Calculated properties

HSE03 gives the Pd_{Rh} defect in Ga₅RhSc in P4/mmm (1 in 4) an electronic density of states near the Fermi level (within about 0.4 eV) of 0.256 states/eV per atom.